Simulation summary

| Formula | Method | Remark | Schottky barrier to the conduction band [eV] | Schottky barrier to the valence band [eV] |
|---|---|---|---|---|
| Ca5Au2/diamond(111) metal-semiconductor junction | r2SCAN with HSE06 band edges | this method failed its lab check | 4.11 | 1.19 |